## In2Ga3As3Sb2 (#44), (100) slab, 8.5 Å thick
hybrid DFT (HSE06) results
valence band maximum below the vacuum level: 5.10 eV

## H2Cd2O3, 2D sheet
BLYP results
valence band maximum below the vacuum level: 3.62 eV

## SrTcO3 (strontium technetium oxide) (#12), (100) slab, 18.2 Å thick
DFT (PBEsol) results
valence band maximum below the vacuum level: 3.50 eV

## W2SnS4Se2 (Cm), sheet, 2 layers
HSE06@PBE results
remark: doubtful
valence band maximum below the vacuum level: 5.67 eV

## ZnWO4 (zinc tungsten oxide) (#14), (010) slab, 9.3 Å thick
WC results
valence band maximum below the vacuum level: 7.41 eV

## SnPtO4 (tin platinum oxide) (#65), (100) slab, 13.1 Å thick
hybrid DFT (HSE06) results
valence band maximum below the vacuum level: 8.06 eV

## AgInSe2 (AISe) (#160), (11-20) slab, 6.5 Å thick
r2SCAN+D3(BJ) results
valence band maximum below the vacuum level: 5.55 eV

## RbBeI3 (rubidium beryllium iodide) (#12), (001) slab, 18.0 Å thick
HISS results
valence band maximum below the vacuum level: 6.76 eV

## SrInAlTe4 (strontium indium aluminum telluride), (100) surface slab, about 12 Å thick, orientation given in the ordered crystal's axes, with sulfur in place of the outermost tellurium
optB88-vdW results
valence band maximum below the vacuum level: 5.65 eV

## Mo2STe3 (#31), 2D sheet, 2L
hybrid DFT (HSE06) results
remark: doubtful
valence band maximum below the vacuum level: 4.62 eV

## Sr2AuN (strontium gold nitride) (#11), (010) slab, 7.8 Å thick
hybrid DFT (HSE06) results
valence band maximum below the vacuum level: 2.70 eV

## MgCdS2 (magnesium cadmium sulfide) (#33), (100) slab, 7.1 Å thick
DFT (LDA) results
valence band maximum below the vacuum level: 6.46 eV

## MgCdHgTe3 (magnesium cadmium mercury telluride) (#8), (010) slab, 4.6 Å thick
hybrid DFT (HSE06) results
valence band maximum below the vacuum level: 5.92 eV

## Mg2HfO4 (C2/m), (100) surface, 15.8 Å film
hybrid DFT (HSE06) results
valence band maximum below the vacuum level: 7.34 eV

## MgPSe3, S substituting for Se in a sheet, 1 in 24
DFT (r2SCAN) results
valence band maximum below the vacuum level: 6.28 eV

## SbSeO (#5), 2D sheet, 3L
HSE06+D3(BJ) results
valence band maximum below the vacuum level: 5.51 eV